Task: estimate the r²SCAN result for an O atom (bonded to 1 In, 1 Ga and 2 Zn; 3.72 Å from the defect) at an O vacancy holding one H (charge -1; as H on metal; the missing O was bonded to 1 In, 1 Ga and 2 Zn; nearest metals Zn at 1.9 Å, Zn at 2.1 Å, In at 2.7 Å, Ga at 2.7 Å and Zn at 3.1 Å) in amorphous InGaZnO4 (remark: such values missed their lab check; a learned potential made the glass; metals trap two of the electrons, and in HSE06 such forms are almost never as stable as charge +1).
Answer: quadrupole coupling C_Q of ¹⁷O 2.69 MHz and field-gradient asymmetry η 0.12

Q: What does rev-vdW-DF2//r2SCAN+rVV10 give for the reaction O-H* + Ru(tmm)(CO)3 → O-Ru(CO)3(tmm·H)* (Ru(tmm)(CO)3 = tricarbonyl(trimethylenemethane)ruthenium) at a full inhibitor layer of butanoic acid (bound by nPrCOOH + OH* → C4H7O2* + H2O; 3.4 per nm²), less one molecule per cell, on amorphous SiO2 with 4.1 OH per 100 Å² of surface (1.45 nm² cell) (remark: not checked against measurements; an unconfirmed saddle; one patch of a glass that a learned potential made; the slab has a lower form)?
A: The transition-state energy (relative to the separated reactants) is 0.47 eV, the activation barrier (from the adsorbed state) is 1.02 eV and the shift of the transition-state energy by the inhibitor (inhibited less uninhibited surface, each at its best site) is 0.24 eV.